With HSEsol, we obtain for neutral V_Ti (site 2 of 3) in titanium sesquisulfide in P-31c (supercell of 40 atoms) a density of states within about 0.4 eV of the Fermi level of 0.364 states/eV per atom.